Simulation summary

crystal	case	theory	remark	change in the site-averaged binding-energy spacing ΔE_B(O 1s − In 3d) on going from crystalline In₂O₃ to the sample [eV]	Δ[E_B(O 1s) − E_B(Ga 2p)] (mean binding energies, relative to crystalline β-Ga₂O₃) [eV]	change in the site-averaged binding-energy spacing ΔE_B(O 1s − Zn 2p) on going from crystalline ZnO to the sample [eV]
InGaZnO₄ in the amorphous state	quenched structure 3, no defects	HSE06 ΔSCF on r²SCAN geometries	such values missed their lab check; a learned potential made the glass	0.11	-0.26	-0.29